Simulation summary

PBEsol run on YBiO2I2, 2D sheet (remark: doubtful) finished: electron affinity = 4.26 eV
r2SCAN run on ordered InP0.25As0.75(010) slab (space group Pmn2_1), thickness t = 17.1 Å finished: electron affinity = 4.25 eV
HSE06 run on PaCl4 (space group I41/amd), (001) surface, 11.2 Å film finished: electron affinity = 3.99 eV
HSE12 run on Pb3SeTe2(010) slab (space group Pmmn), thickness t = 9.5 Å finished: electron affinity = 3.50 eV
r2SCAN+D3(BJ)-ATM run on CdZn2STe2(100) slab (space group I-4m2), thickness t = 8.4 Å finished: electron affinity = 3.75 eV
PBEsol run on LaBiO3 (space group R-3), (0001) surface, 9.9 Å film finished: electron affinity = 0.88 eV
r2SCAN run on CuIrS2(100) slab (space group C2/m), thickness t = 11.7 Å finished: electron affinity = 3.50 eV
BLYP run on Sr3V2O8(100) slab (space group C2), thickness t = 4.4 Å finished: electron affinity = 1.04 eV
r2SCAN run on RbCu2I3(100) slab (space group Pnma), thickness t = 13.9 Å finished: electron affinity = 1.87 eV
rVV10 run on ScBr2I (space group C2/m), 2D sheet, 1L finished: electron affinity = 4.32 eV
optB86b-vdW run on GeP (space group R-3m), sheet, 4 layers finished: electron affinity = 4.95 eV
SOGGA run on ScSe2, 2D sheet finished: electron affinity = 4.36 eV
PBEsol run on KGeNO (space group Pca21), (100) surface, 14.4 Å film finished: electron affinity = 2.47 eV
vdW-DF-cx run on Al5P2As3 (space group C2), (100) surface, 13.3 Å film finished: electron affinity = 4.62 eV
HSE06 run on ordered In0.25Al0.75As0.5Sb0.5(11-20) slab (space group P3m1), thickness t = 8.5 Å finished: electron affinity = 3.62 eV
HLE17 run on AlN(110) slab (space group P4_2/mnm), thickness t = 16.8 Å finished: electron affinity = 3.63 eV [experiment: AlN (wurtzite, P63mc): electron affinity = 1.9 eV (298 K)]
PBEsol run on Al5NAs4 (space group Cm), (010) surface, 7.7 Å film finished: electron affinity = 4.14 eV
PBEsol run on tetragonal double perovskite Ba2YTaO6(100) slab, thickness t = 5.9 Å finished: electron affinity = 1.44 eV
r2SCAN+D3(BJ)-ATM run on Ba2Zn2O2SeTe(11-20) slab (space group P3m1), thickness t = 6.3 Å finished: electron affinity = 1.88 eV
r2SCAN run on Bi2STeI2, 2D sheet (remark: doubtful) finished: electron affinity = 4.66 eV
rVV10 run on Bi2S2Te (space group R-3m), 2D sheet, 2-layer slab finished: electron affinity = 5.24 eV
r2SCAN run on Ga3NPSb(010) slab (space group Cm), thickness t = 3.7 Å finished: electron affinity = 3.57 eV
PBEsol run on ordered Mg0.5Hg0.25Zn0.25S(11-20) slab (space group P3m1), thickness t = 6.0 Å finished: electron affinity = 3.77 eV
HISS+SOC run on AgCdAlTe3(010) slab (space group Cm), thickness t = 11.1 Å finished: electron affinity = 3.45 eV
PBEsol run on Sr2NF (space group Fd-3m), (001) surface, 7.9 Å film finished: electron affinity = 1.60 eV
EV93 run on YInSe2(11-20) slab (space group R3m), thickness t = 6.1 Å finished: electron affinity = 2.46 eV
HSE06 run on ordered Mg0.5Hg0.5S, (010)-oriented film, thickness t ≈ 9 Å (ordered-cell indices) finished: electron affinity = 3.98 eV
r2SCAN+D3(BJ) run on ZrS2 (space group R-3m), 2D sheet, 2-layer slab finished: electron affinity = 5.37 eV
r2SCAN+rVV10 run on PbClI(100) slab (space group P4/nmm), thickness t = 11.8 Å finished: electron affinity = 3.86 eV
r2SCAN run on CsHg2GaSe4(010) slab (space group I222), thickness t = 12.4 Å finished: electron affinity = 3.85 eV
r2SCAN run on Ca2LaSbO6(001) slab (space group P2_1/c), thickness t = 4.1 Å finished: electron affinity = 1.72 eV
HSE06 run on ordered In0.2Al0.8P0.8As0.2(010) slab (space group Imm2), thickness t = 7.9 Å finished: electron affinity = 4.08 eV